Simulation summary

Compound	Symmetry	System	Functional	Remark	Work function [eV]
Ca3In3Sn2	Cmcm	(001) surface, 16.3 Å film	PBEsol	-	3.94
Fe1 Sc4 Te1 (001)	C2/c	5.1-Å-thick slab	optPBE-vdW	-	3.41
Au1 In1 Te3 Zr1	-	(010) slab, thickness ≈ 8 Å, indices referred to the ordered cell, Hg substituted for the outermost In	HSE12s	-	5.42
Se6 V1 Zr2	-	isolated sheet	PBEsol	-	5.52
Au1 Ba1 Sc1 (100)	P4/nmm	14.5-Å-thick slab	r2SCAN+D3(BJ)-ATM	-	2.48
Ga1 Mn1 Ni1 Pd1 (100)	I$\bar{4}$m2	3.8-Å-thick slab	r2SCAN+rVV10	-	4.32
Nb2Ni	I4/mcm	(101) surface, 11.4 Å film	HISS	-	4.13
Al1 Ni2 Pt6	-	(001) slab, thickness ≈ 8 Å, indices referred to the ordered cell	HSE06	doubtful	5.13
Ba2 Mg1 Sn6 (11$\bar{2}$0)	P$\bar{3}$m1	6.9-Å-thick slab	r2SCAN+D3(BJ)-ATM	-	3.87
Sn1 V1 (10$\bar{1}$0)	P6/mmm	12.5-Å-thick slab	HSE06	-	4.08
Ca1 La4 Zn5 (110)	P4/mmm	7.8-Å-thick slab	PBEsol	-	3.19
Al2 B1 Rh6 (111)	Fm$\bar{3}$m	9.0-Å-thick slab	r²SCAN	-	4.84
florenskyite (TiFeP)	-	(001)-oriented surface, 10.1-Å-thick slab	r²SCAN	doubtful	3.83
Hf1 O8 Ti1 V2	-	(100) slab, thickness ≈ 10 Å, indices referred to the ordered cell, Se substituted for the outermost O	PBEsol	-	5.73
Rh2 Sc3	-	(0001) slab, about 11 Å thick, with hafnium in place of the outermost scandium	r²SCAN	-	2.98
Ca2Pd2Bi	P4/mbm	(100) surface, 3.9 Å film	PBEsol	-	2.91